Simulation summary

| Compound | Symmetry | Theory | E$_f$ [eV/atom] | measured |
|---|---|---|---|---|
| orthorhombic CoSmGe$_2$ | Immm | r2SCAN | -0.60 | - |
| orthorhombic Al$_2$Ga$_2$GeSb$_2$Te | P222 | r²SCAN+rVV10 | -0.22 | - |
| orthorhombic Ta$_7$Sb$_2$Se | Pmm2 | r2SCAN | -0.13 | - |
| cubic ZnCu$_2$Sc$_3$N | Fd$\bar{3}$m | PBEsol | -0.81 | - |
| tetragonal Al$_3$Mn$_2$ | I4/mmm | r2SCAN | -0.26 | Al3Mn2 (phase not stated): formation enthalpy = -15.3 kcal/mol, or -0.133 eV/atom (298 K) |
| orthorhombic FrAsS$_3$ | Immm | r²SCAN+rVV10 | -0.59 | - |
| monoclinic MgEu$_4$C$_3$P$_2$ | C2 | r2SCAN | -0.67 | - |
| Cu2Hg2CdBe3Al2Te10 | C2 | r²SCAN+rVV10 | -0.37 | - |
| tetragonal K$_5$C$_2$N$_4$Br | I4/mmm | r²SCAN+rVV10 | -0.84 | - |
| PbReO4 | Cmcm | r2SCAN | -1.63 | - |
| YPd5Ag2Hg2 | Cmmm | r2SCAN | -0.41 | - |
| ilmenite-type SnMnO$_3$ | - | r²SCAN+U | -1.98 | - |
| Fe3Pt | P63/mmc | r2SCAN | -0.12 | - |
| tetragonal CuTlF$_3$ | I4/mcm | r2SCAN | -1.91 | - |
| trigonal V$_3$CuPb$_4$O$_{12}$ | P$\bar{3}$ | HSE06 | -1.82 | - |
| SrAg2GeS4 | I222 | HSE06+D3 | -0.89 | - |
| trigonal Sc$_6$K$_2$Se$_3$S$_6$ | P$\bar{3}$1m | r2SCAN | -2.02 | - |
| cubic Ga$_{15}$SbAs$_{16}$ | I$\bar{4}$3m | r2SCAN | -0.37 | - |
| BeO | Pm-3n | r2SCAN | -2.86 | BeO (bromellite, P63mc): formation enthalpy = -145.7 kcal/mol, or -3.159 eV/atom |
| YAl4C3N | C2/m | r2SCAN | -0.63 | - |
| cubic ThLa$_3$N$_4$ | Pm$\bar{3}$m | r2SCAN | -1.59 | - |
| cubic Zn$_4$Ge$_5$P$_6$Te | F$\bar{4}$3m | r2SCAN | -0.23 | - |
| trigonal Ti$_{20}$SbS$_{36}$ | P$\bar{3}$m1 | r2SCAN | -1.50 | - |
| monoclinic BeCd$_2$Te$_3$ | Cc | r²SCAN+rVV10 | -0.48 | - |